First-principles data

According to r²SCAN+D3(BJ)-ATM, the (0 1 0) surface of Zr2N2O (C2/m, No. 12) (thickness t = 4.3 Å) has a surface formation energy of 1.31 J/m².
According to DFT (r2SCAN), CaPt2In (P63/mmc, No. 194) has an electronic DOS in a window of about ±0.4 eV centered on the Fermi energy of 0.385 states/eV per atom.
At the DFT (PBEsol) level, LiSnBr3 (P21/m, No. 11) shows a theoretical direct band gap of 2.623 eV.
According to MACE-MPA-0 (machine-learned potential), La substituting for In in In (Im-3m) (1 in 32) has a ΔE_sub of -1.45 eV.